Computed values

Compound; Symmetry; Case; Method; Remark; Result
PbSn3SSe2Te; I4/mmm; -; r2SCAN+SOC; doubtful: it includes the strain energy of another functional's geometry; excess enthalpy over a mechanical mixture of P4/mmm Sn4SSe2Te and P4/mmm Pb4SSe2Te 0.727 meV/atom
Rh8Cr; I4/mmm; -; PET-OMat-S (machine-learned potential); -; V/N 13.8 A^3/atom
CoNbGe(010) slab; Pnma; d_slab = 5.6 Å; r2SCAN+rVV10; -; electron work function 4.62 eV
NbSeSI2; P-1; two-dimensional crystal, 2-layer-thick film; rVV10; -; effective mass of electrons 1.02 m0
Cu3SbSe4; P-43m; As incorporated on the Sb sublattice, 1 in every 4 substituted; HSE06; -; average DOS within approximately ±0.4 eV of the Fermi level 0.158 states/eV per atom
AuPt5V4(110) slab; P4/mmm; d_slab = 3.8 Å; r²SCAN; -; surface formation energy 2.38 J m-2
Hf4S7Se; Cm; two-dimensional crystal, 1-layer-thick film; r2SCAN+rVV10; -; VBM depth below vacuum 6.49 eV
GaAg2Sr2(100) slab; C2/c; d_slab = 20.0 Å; HSE06; -; average DOS within approximately ±0.2 eV of the Fermi level 0.473 states/eV per atom
Pd6La2B(0001) slab; R-3m; d_slab = 20.5 Å; r2SCAN+SOC; -; average DOS within approximately ±0.2 eV of the Fermi level 0.326 states/eV per atom
In6Cu7(10-11) slab; R-3m; d_slab = 4.4 Å; HSE06; doubtful: it includes the strain energy of another functional's geometry; surface formation energy 0.77 J m-2
SrTaNO2; I4cm; neutral N vacancy, 40-atom cell, from the pure elements; rVV10; doubtful: it includes the strain energy of another functional's geometry; formation energy 3.37 eV
Ag2BeGeSe4; I-4; As incorporated on the Se sublattice, 1 in every 16 substituted; GGA-PBEsol; -; substitution energy 1.33 eV
Zn2KCsAs2(11-20) slab; P-3m1; d_slab = 6.3 Å; r²SCAN; -; VBM depth below vacuum 3.76 eV
GaInNAs(110) slab; Pmc2_1; d_slab = 9.9 Å; r2SCAN+D4; -; surface formation energy 0.84 J m-2
Au2Ba8P(100) slab; C2/m; d_slab = 19.9 Å; mTASK; -; electron work function 1.89 eV
ZnHg2Cd2S5(100) slab; I-4m2; d_slab = 6.1 Å; HSEsol; -; theoretical smallest direct gap 2.175 eV
LiRbBr2; P4/nmm; Te incorporated on the Br sublattice (6-fold site), 1 in every 16 substituted; r2SCAN+D3(BJ); doubtful: it includes the strain energy of another functional's geometry; substitution energy 3.49 eV
Sb2Se2Te; R3m; As incorporated on the Se sublattice (6-fold site), 1 in every 14 substituted; GAM; doubtful: it includes the strain energy of another functional's geometry; substitution energy 1.23 eV
Bi2MgSrCs2; P-4m2; -; HSE06; -; "lattice parameter a 5.395 Å; c-axis length 9.167 Å; mass per unit volume 4.952 g/cm³; average nearest-neighbor distance 3.524 Å; mean Sr–neighbor distance (4 nearest neighbors) 3.243 Å"
Pt5Ta; -; (110)-oriented film, approx. thickness: 14 Å, orientation: {311} (parent cubic basis), substitution: Pd for outermost Pt; BEEF-vdW; -; average DOS within approximately ±0.2 eV of the Fermi level 0.605 states/eV per atom
In2Hf; P4/mmm; neutral C interstitial, 24-atom cell, Hf-rich growth conditions; HSE06; doubtful: it includes the strain energy of another functional's geometry; formation energy -0.34 eV
Sc3Te4(001) slab; C2/m; d_slab = 18.8 Å; GGA-PBEsol; -; electron work function 4.65 eV
CsAgCl2; P4/nmm; (100) surface, 9.9 Å film; HSE06; -; surface formation energy 0.15 J m-2
ZnSb2Te; R3m; I incorporated on the Te sublattice, 1 in every 7 substituted; HSE06+D3(BJ); doubtful: it includes the strain energy of another functional's geometry; substitution energy 0.12 eV